Simulation summary

Within r2SCAN+D3(BJ)-ATM, the Ge_Cu defect (site 2 of 2) in BaCu₃O₄ (space group Cmmm) (1 in 12) (remark: doubtful: it includes the strain energy of another functional's geometry) is found to have a substitution energy of -0.2 eV.
The Ag_Pd defect (12-fold site) in SrPd₃Si (space group C2/m) (1 in 18) was studied in PET-MAD-S 1.6 (machine-learned potential) (remark: doubtful: it relaxed to a cell whose proportions differ from the given one's by over 8%), where its substitution energy equals 0.9 eV.